Calculated properties

- Ga$_2$SbBN$_4$ [P-6m2]: rev-vdW-DF2 formation energy from the elements 0.74 eV atom⁻¹
- In$_4$PAs$_2$Sb [R3m]: DFT-LDA formation energy from the elements -0.16 eV atom⁻¹
- cadmium tin oxide CdSnO$_2$ [Pmm2]: PBE+D3(BJ) formation energy from the elements -1.02 eV atom⁻¹
- CdSbTe$_3$ [C2/m]: optB88-vdW formation energy from the elements -0.01 eV atom⁻¹
- manganese iridium cobalt nitride Mn$_6$IrCoN$_2$ [Fm-3m]: GGA-PBE formation energy from the elements -0.13 eV atom⁻¹
- tantalum niobium carbide Ta$_3$Nb$_3$C$_4$ [P3m1]: r²SCAN formation energy from the elements -0.46 eV atom⁻¹
- titanium molybdenum selenide TiMo$_3$Se$_8$ [Imm2]: DFT-LDA (remark: doubtful: it includes the strain energy of another functional's geometry) formation energy from the elements -0.77 eV atom⁻¹
- barium cerium molybdenum selenide Ba$_2$CeMoSe$_6$ [P4/mmm]: GGA-PBEsol formation energy from the elements -1.19 eV atom⁻¹